HSE06-D3(BJ) on r²SCAN+rVV10 geometries predicts that a single H$_{2}$S molecule on a free-standing h-BN monolayer containing a ten-atom hole of two fused rings, with one H on each of its 8 rim atoms (the relaxed defect's two sides differ, and one is called the upper) (remark: r2SCAN+rVV10 missed its lab check on the few such cases measured) has an upper-side physisorption energy E$_{ads}$, negative for binding of -0.237 eV.